- CsRbZnSn in P21/m: DFT (r2SCAN) shear modulus 5.9 GPa, Young's modulus 15.3 GPa, Poisson ratio 0.31, density 4.02 g/cm³, hydrostatic bulk modulus 13.4 GPa, universal anisotropy index 3.0
- C8H17B10NO in P21: r2SCAN+rVV10 shear modulus 4.4 GPa, Young's modulus 11.6 GPa, Poisson ratio 0.32, density 1.25 g/cm³, hydrostatic bulk modulus 10.7 GPa, universal anisotropy index 1.3
- Na2MnP2O7 in P-1: r2SCAN+U shear modulus 31.9 GPa, Young's modulus 78.6 GPa, Poisson ratio 0.23, density 3.15 g/cm³, hydrostatic bulk modulus 45.9 GPa, universal anisotropy index 1.3
- Ti4NbC4 in I4/m: DFT (r2SCAN) shear modulus 159 GPa, Young's modulus 385 GPa, Poisson ratio 0.21, density 5.34 g/cm³, hydrostatic bulk modulus 222 GPa, universal anisotropy index 0.08
- RhZn2Ga in P21/m: DFT (r2SCAN) shear modulus 51.0 GPa, Young's modulus 136 GPa, Poisson ratio 0.33, density 8.99 g/cm³, hydrostatic bulk modulus 136 GPa, universal anisotropy index 0.51
- CoAuAl2 in P4/mmm: DFT (r2SCAN) shear modulus 72.7 GPa, Young's modulus 190 GPa, Poisson ratio 0.30, density 9.37 g/cm³, hydrostatic bulk modulus 161 GPa, universal anisotropy index 0.47
- NaGe2VO6 in C2/c: r2SCAN+U shear modulus 53.4 GPa, Young's modulus 136 GPa, Poisson ratio 0.27, density 4.52 g/cm³, hydrostatic bulk modulus 91.0 GPa, universal anisotropy index 1.2
- Er6CoBr10 in P-1: r2SCAN+rVV10 shear modulus 16.4 GPa, Young's modulus 40.6 GPa, Poisson ratio 0.23, density 6.24 g/cm³, hydrostatic bulk modulus 24.5 GPa, universal anisotropy index 0.81
- Ca5LaGa6 in Cmmm: DFT (r2SCAN) shear modulus 28.9 GPa, Young's modulus 71.2 GPa, Poisson ratio 0.23, density 4.23 g/cm³, hydrostatic bulk modulus 44.3 GPa, universal anisotropy index 1.4
- Ba3PTe in P21/m: r2SCAN+rVV10 shear modulus 12.1 GPa, Young's modulus 31.6 GPa, Poisson ratio 0.31, density 4.34 g/cm³, hydrostatic bulk modulus 27.5 GPa, universal anisotropy index 2.3
- K3LiIrO4 in C2/c: DFT (r2SCAN) shear modulus 17.7 GPa, Young's modulus 46.7 GPa, Poisson ratio 0.32, density 4.31 g/cm³, hydrostatic bulk modulus 42.9 GPa, universal anisotropy index 3.0
- ZrNbGa6 in P4/mmm: DFT (r2SCAN) shear modulus 94.6 GPa, Young's modulus 225 GPa, Poisson ratio 0.19, density 7.63 g/cm³, hydrostatic bulk modulus 122 GPa, universal anisotropy index 0.23
- Ca4Cu in C2/m: DFT (r2SCAN) shear modulus 7.5 GPa, Young's modulus 20.0 GPa, Poisson ratio 0.34, density 2.13 g/cm³, hydrostatic bulk modulus 20.7 GPa, universal anisotropy index 3.1
- Ba3B2N4 in P212121: DFT (r2SCAN) shear modulus 22.9 GPa, Young's modulus 60.9 GPa, Poisson ratio 0.33, density 4.66 g/cm³, hydrostatic bulk modulus 59.3 GPa, universal anisotropy index 0.39
- WAlSi in Fdd2: DFT (r2SCAN) shear modulus 121 GPa, Young's modulus 303 GPa, Poisson ratio 0.25, density 9.33 g/cm³, hydrostatic bulk modulus 203 GPa, universal anisotropy index 0.56
- C10H12BrNO3 in P21: r2SCAN+rVV10 shear modulus 6.2 GPa, Young's modulus 16.1 GPa, Poisson ratio 0.30, density 1.77 g/cm³, hydrostatic bulk modulus 11.6 GPa, universal anisotropy index 1.9